DFT results

HSE06 hybrid DFT run on AuAgCu2 (Pmmm), (110) surface, 4.4 Å thick finished: electronic density of states near the Fermi level (within about 0.2 eV) = 0.218 states/eV per atom
r2SCAN meta-GGA run on Sc2RuNi (Fm-3m), (110) surface, 8.9 Å film finished: average nearest-neighbour interatomic distance = 2.658 Å, slab thickness between the outermost nuclei = 6.801 Å, minimum nearest-neighbour distance = 2.586 Å
rMS-RPBEl run on Ti2AgAl3 (R-3m), point defect Hg_Al, sublattice concentration 1/12 finished: electronic density of states near the Fermi level (within about 0.4 eV) = 0.566 states/eV per atom, degree of spin polarisation around E_F = -27.53 %, net spin magnetic moment per cell = 7.933 μB, max. atomic spin moment m_s = 0.859 μB
HSE06 hybrid DFT run on hexagonal magnesium diboride, point defect P_B, sublattice concentration 1/48 (remark: doubtful: it includes the strain energy of another functional's geometry) finished: substitution energy = -0.69 eV
DFT-LDA run on Mg4ZnIn5 (P4/mmm), (101) surface, 6.3 Å thick finished: E_vac − E_F = 3.87 eV
DFT (PBEsol) run on CsAgCl3 (I4/mmm), neutral Ag vacancy (6-fold site), 40-atom cell finished: electronic density of states near the Fermi level (within about 0.4 eV) = 0.250 states/eV per atom
optB86b-vdW run on CrMnSe4 (P2/m) finished: electronic density of states near the Fermi level (within about 0.2 eV) = 0.387 states/eV per atom, degree of spin polarisation around E_F = 59.81 %, max. atomic spin moment m_s = 2.999 μB
vdW-DF3-opt2 run on V3W3Mo2 (Immm) (remark: doubtful: it includes the strain energy of another functional's geometry) finished: enthalpy of formation = -0.10 eV atom⁻¹
HSEsol run on Bi4S3Se3 (Pmc21), (110) surface, 7.8 Å thick finished: computed minimum direct energy gap = 1.704 eV
DFT (PBEsol) run on NbMnAs (P-62m) (remark: not the ground state) finished: electronic density of states near the Fermi level (within about 0.4 eV) = 0.781 states/eV per atom, degree of spin polarisation around E_F = 6.20 %, max. atomic spin moment m_s = 1.395 μB
r2SCAN meta-GGA run on NaSrVF6 (P312), neutral point defect F_i, 27-atom supercell, referenced to the pure elements finished: energy of formation = -2.28 eV
DFT (PBEsol) run on LaNi6Ge4 (P-6m2), neutral point defect V_Ge (10-fold site), 33-atom host supercell finished: electronic density of states near the Fermi level (within about 0.4 eV) = 0.624 states/eV per atom
r2SCAN meta-GGA run on Fe2AlGe (Pm-3m), neutral He interstitial, 32-atom cell finished: largest host-atom relaxation distance = 0.201 Å
r2SCAN+rVV10 run on RuAl12 (Im-3), (001) surface, 11.2 Å thick finished: γ_surf = 1.36 J/m2
DFT-LDA run on HfTiN (P3m1) finished: electronic density of states near the Fermi level (within about 0.4 eV) = 0.802 states/eV per atom
GFN1-xTB (tight binding) run on Si3Ge2C3 (C2) finished: atomic volume = 14.2 Å³ per atom
HSE06 hybrid DFT run on SrPdGa4 (Cmcm) finished: atomic volume = 19.8 Å³ per atom
SOGGA run on Nb3WSi2C6 (P3m1) finished: electronic density of states near the Fermi level (within about 0.4 eV) = 0.449 states/eV per atom
DFT-LDA run on NaSO2Br (P21/m), neutral point defect V_Na, 30-atom supercell, referenced to the pure elements (remark: doubtful: it includes the strain energy of another functional's geometry) finished: energy of formation = 4.39 eV
PET-MAD-S 1.6 (machine-learned potential) run on K2AsPH2 (P1) (remark: doubtful: the cell and its end members may not have kept one structure) finished: energy relative to the composition-weighted average of KPH and KAsH in their P1 forms = 9.467 meV atom⁻¹
r2SCAN+SOC run on Zr4AuSnC2 (P-6m2), neutral point defect V_C, 32-atom host supercell finished: electronic density of states near the Fermi level (within about 0.4 eV) = 0.516 states/eV per atom
HSE06 hybrid DFT run on La4AlGa3O12 (P-1) finished: electron effective mass = 0.61 m0
HSE06 hybrid DFT run on IrAlF6 (R-3), neutral point defect V_Ir, 32-atom host supercell finished: average outward displacement of the defect's nearest neighbors = 0.260 Å, largest host-atom relaxation distance = 0.265 Å
SevenNet-0 (machine-learned potential) run on Sr2Au3Ga6 (P31m), neutral Au interstitial, 33-atom cell, from the pure elements finished: energy of formation = 0.26 eV
DFT (PBEsol) run on TaVPd10 (C2/m) finished: net magnetic moment μ = 0.08 μB/atom
r2SCAN meta-GGA run on rutile chromium(IV) oxide (P42/mnm), (100) surface, 8.8 Å thick finished: net magnetic moment μ = 0.67 μB/atom
r2SCAN meta-GGA run on PdAu3In2 (C2/m), (100) surface, 5.9 Å thick (remark: doubtful: it includes the strain energy of another functional's geometry) finished: γ_surf = 0.87 J/m2
r2SCAN+D3(BJ) run on W2ReS4Se2 (Cm), sheet, 1 layer finished: average nearest-neighbour interatomic distance = 2.414 Å, distance between the outermost atomic planes = 3.264 Å, unit-cell parameter a = 3.269 Å, unit-cell edge length b = 16.69 Å
r2SCAN meta-GGA run on Ca2IrRh3 (R-3m) finished: electronic density of states near the Fermi level (within about 0.4 eV) = 0.946 states/eV per atom
r2SCAN+SOC run on YAuSi (P-6m2), (11-20) surface, 8.5 Å thick finished: γ_surf = 1.55 J/m2
DFT-LDA run on LaAgCuGe2 (I-4m2), (100) surface, 6.4 Å film (remark: doubtful: it includes the strain energy of another functional's geometry) finished: γ_surf = 1.46 J/m2
SCAN+rVV10 run on MgHfPt2Sb2 (I-42d) (remark: doubtful: it includes the strain energy of another functional's geometry) finished: enthalpy of formation = -1.09 eV atom⁻¹